{"formula": "underdense amorphous InGaZnO₄ of density 5.53 g/cm³", "case": "O atom (of a hydroxyl; neighbours Ga at 1.90 Å (which has 4 O), Ga at 1.97 Å (6 O); H at 1.021 Å; 1.02 Å from the defect) at interstitial H (charge -1; as a hydroxyl; nearest metals Ga at 2.4 Å, Ga at 2.5 Å, Zn at 2.5 Å, Zn at 2.7 Å and In at 2.9 Å)", "xc": "LAK on r2SCAN geometries", "remark": "such values missed their lab check; a learned potential made the glass; metals trap two of the electrons, and in HSE06 such forms are almost never as stable as charge +1; includes a lasting rearrangement of the glass", "C_Q (e²qQ/h) of ¹⁷O [MHz]": 6.87, "quadrupole asymmetry parameter η": 0.20}